First-principles data

Compound; Symmetry; Case; expt.; Method; Remark; Result
tetragonal MgSO4; I-4, No. 82; -; MgSO4 (phase not stated): formation enthalpy -1288 kJ/mol (298 K); HSEsol; -; E_form -2.1 eV/atom
cubic Ni2GeO4; Fd-3m, No. 227; -; -; r2SCAN+U+rVV10; -; E_form -1.6 eV/atom
cubic Hg3Ge20Si3; Pm-3n, No. 223; -; -; r²SCAN; with spin-orbit coupling; E_hull (compound itself excluded from the hull) 54 meV per atom
Gd8Lu4Al17Si3O45N3; P1; -; -; r2SCAN+U ΔSCF, scaled to measurement; -; estimated E_abs (Ce³⁺, lowest 4f→5d) 1.90 eV
orthorhombic ordered Mg0.75Zn0.25Te(010); Pmn21, No. 31; -; -; band alignment (HSE06, as a correction to r2SCAN+rVV10); -; "height of the HSE06 conduction band edge above the water reduction level at pH 7 0.78 eV; OER driving force of photogenerated holes at pH 7 from HSE06 1.03 eV; HSE06 limiting driving force for water splitting at pH 7 on the most stable surface 0.78 eV"
CsLi11Ta2Sb2S16; P-1; -; -; r2SCAN+rVV10; -; magnetic moment per atom 0.0 Bohr magnetons per atom
rhombohedral Ru3Pt2; R3m, No. 160; -; -; r²SCAN; -; "shear modulus 114 GPa; modulus of elasticity 304 GPa"
trigonal Y3Cu2Ga; P-3m1, No. 164; -; -; r²SCAN; -; E_form -0.4 eV/atom
orthorhombic CsCuThTe3; Cmcm, No. 63; -; -; r²SCAN; -; average volume per atom 37 Å3/atom
YMnB2; Pnma; j: 0.95, double counting: fixed, kelvin: 600; -; r2SCAN+DMFT at 600 K with J = 0.95 eV and a fixed double counting, paramagnetic; -; "paramagnetic DMFT band gap 0.0 eV; largest instantaneous local magnetic moment along one axis from DMFT 2.80 μB"
rhombohedral Mg6Hf13N19; R-3, No. 148; O as a dilute alloying solute; -; r²SCAN; -; "E_sol(O_N) -6.07 eV; heat of solution of oxygen on the nitrogen sublattice at the solubility limit -0.13 eV; misfit volume of substitutional oxygen on the nitrogen sublattice -3.0 Å^3"
Mo6Os7Ir2N3; P-62m; -; -; r²SCAN; -; average volume per atom 13 Å3/atom
orthorhombic MgBeP4O12(221); C2221, No. 20; -; -; r²SCAN; may be polar; surface energy 1.1 J/m2
γ-NaAlO2; -; -; NaAlO2 (Pna21): formation enthalpy -1133 kJ/mol (298 K); r²SCAN; -; E_form -2.8 eV/atom
Ca2AlPCl4; P-3m1; -; -; r²SCAN; -; bulk modulus B0 16 GPa
Na2Zr7N10; C2/m; -; -; r²SCAN; -; "D_calc 5.16 g/cm3; E_hull (compound itself excluded from the hull) 50 meV per atom; energy of cohesion 6.35 eV/atom"
monoclinic LaSCl; P21/c, No. 14; S vacancy; -; the study of a defect in DD-RSH-CAM (with r2SCAN+rVV10's lattice and size correction); -; "DD-RSH-CAM donor ionisation energy E_CBM − ED of the anion vacancy 1.16 eV; deepest defect level from the nearest band edge (DD-RSH-CAM) 1.86 eV"
tetragonal VP2(110); I4/mcm, No. 140; -; -; r²SCAN; -; workfunction 5.5 eV
orthorhombic GeMoO4; P21212, No. 18; -; -; r2SCAN+U; -; largest local moment 1.07 μB
RbAcTe2; R-3m; -; -; HSE06; -; average volume per atom 44 Å3/atom
beta-TaON; -; -; -; r²SCAN; -; magnetic moment per atom 0.0 Bohr magnetons per atom
orthorhombic SrAg2Sn2Cl8; Pnn2, No. 34; -; -; r2SCAN+rVV10, without spin-orbit coupling, over all directions; -; effective mass of electrons 1.06 m0
SrZn15S16; Pm; -; -; GGA-PBEsol; -; "shear modulus 29 GPa; modulus of elasticity 77 GPa"
tetragonal Rb4CaBiI3; P4/nmm, No. 129; neutral I vacancy, I-rich; -; r2SCAN+rVV10; -; defect formation enthalpy ΔHf 3.6 eV
tetragonal Ba2CoNi3Si4; P-4m2, No. 115; -; -; GGA-PBEsol; -; "shear modulus 23 GPa; modulus of elasticity 63 GPa"
Ni9Si; Cmmm; -; -; r²SCAN; -; average volume per atom 10 Å3/atom
Sr3V5O12; Ia-3d; -; -; r2SCAN+U; -; "shear modulus 58 GPa; modulus of elasticity 150 GPa"
CuBe2P2N5; C2221; -; -; r²SCAN; -; "D_calc 4.18 g/cm3; E_hull (compound itself excluded from the hull) 158 meV per atom; energy of cohesion 4.93 eV/atom"
hexagonal Os2B; P63/mmc, No. 194; -; -; r²SCAN; -; E_form -0.1 eV/atom
hexagonal Laves phase ScFe2; P63/mmc, No. 194; -; -; r²SCAN; -; "D_calc 5.93 g/cm3; E_hull (compound itself excluded from the hull) 18 meV per atom; energy of cohesion 4.60 eV/atom; DOS at the Fermi level 0.69 per eV per atom"
triclinic Sr23AgW7TcO48; P-1, No. 2; -; -; r2SCANh; -; magnetic moment per atom 0.0 Bohr magnetons per atom
tetragonal KMnZnAs2; I-4m2, No. 119; -; -; r²SCAN; -; "shear modulus 19 GPa; modulus of elasticity 47 GPa"